| Compound | Space group | Method | Result |
|---|---|---|---|
| monoclinic Na3BO3 | No. 14 | r²SCAN | electron effective mass m_e* along the b direction 0.50 mₑ; effective electron mass at 25° to the [101] direction 0.51 mₑ; effective electron mass at 8° to the [10−1] direction 0.55 mₑ |
| Cu3SbS3 | P21/c | r²SCAN | electron effective mass along [001] 0.76 mₑ; electron effective mass m_e* along the b direction 0.84 mₑ; conduction-band effective mass along a 1.9 mₑ |
| RbK2LaF6 | R3 | r²SCAN | electron mass m* in the basal (ab) plane 0.65 mₑ; electron effective mass along [001] 0.60 mₑ |
| monoclinic CrSbS3 | No. 11 | r²SCAN+rVV10 | electron m* at 13° relative to the a axis 0.62 mₑ; electron effective mass m_e* along the b direction 0.76 mₑ; electron m* at 13° relative to the a–b plane normal 0.99 mₑ |
| monoclinic Cs2Cu2US4 | No. 12 | r²SCAN+rVV10 | electron effective mass m_e* along the b direction 4.7 mₑ; electron effective mass at 4° from the normal to the bc plane 16 mₑ; effective mass m_n* for electrons 4° away from the c axis 31 mₑ |
| monoclinic LiSrGaP2 | No. 12 | r²SCAN | electron effective mass m_e* along the b direction 0.13 mₑ; effective mass m_n* for electrons 6° away from the c axis 2.1 mₑ; electron effective mass at 6° from the normal to the bc plane 3.3 mₑ |
| triclinic C4H6N4O4 | No. 2 | r²SCAN+rVV10 | conduction-band effective mass along a 2.0 mₑ; effective mass of electrons (22° from the normal to the a–c plane) 30 mₑ |
| trigonal Rb2Y2TeSe3 | No. 156 | r²SCAN+rVV10 | electron mass m* in the basal (ab) plane 0.51 mₑ; electron effective mass along [001] 0.71 mₑ |
| orthorhombic Ca2MnSb2 | No. 36 | r²SCAN+rVV10 | conduction-band effective mass along a 0.22 mₑ; electron effective mass m_e* along the b direction 0.81 mₑ; electron effective mass along [001] 0.95 mₑ |
| rhombohedral AmHf(BO3)2 | No. 167 | r²SCAN | electron mass m* in the basal (ab) plane 0.61 mₑ; electron effective mass along [001] 0.51 mₑ |
| monoclinic Na2Ga2O2SeS | No. 6 | r²SCAN | electron effective mass m_e* along the b direction 0.21 mₑ; effective mass m_n* for electrons 13° away from the c axis 0.34 mₑ; electron effective mass at 13° from the normal to the bc plane 0.36 mₑ |
| orthorhombic Ra3Am2O5Te | No. 47 | r²SCAN | conduction-band effective mass along a 3.0 mₑ; electron effective mass m_e* along the b direction 3.4 mₑ |